According to DFT (r2SCAN), an O atom (bonded to 3 Ga; 2.79 Å from the defect) at an O vacancy holding one H (charge -1; as H on metal; the missing O was bonded to 1 In, 1 Ga and 2 Zn; nearest metals Ga at 1.9 Å, Zn at 2.4 Å, Zn at 2.5 Å, In at 2.9 Å and Ga at 3.4 Å) in a-InGaZnO4 model prepared by cooling at 270 K/ps (remark: not checked against measurements; a learned potential made the glass; it may ionize in a larger cell; metals trap two of the electrons, and in HSE06 such forms are almost never as stable as charge +1; without the cell's charged background, about 0.2 eV higher per unit of positive charge; with the core hole its sign may differ) has an initial-state O 1s binding-energy shift (relative to its element's mean in the defect-free film) of 0.67 eV and an initial-state O 1s binding-energy shift (relative to the same atom without the defect) of -0.09 eV.